DFT results

Calculations on the Os_Al defect in alpha-alumina (charge -2, spin 1/2, about C1 symmetry, nucleus: Os with 6 O at 2.08 to 2.39 Å, part of the defect and with the most spin) with HSE06 hybrid DFT (remark: transition-metal guests' couplings missed their lab check; this charge is never the stable one; much of the isotropic part may be the PAW potential's error; the PAW potential made test molecules' isotropic parts too large; the orbital term is left out, and may be large; the isotropic part lacks core polarization; in a test radical the isotropic part was over 25% off the all-electron value) yield a ¹⁸⁹Os isotropic hyperfine coupling constant of 810 MHz.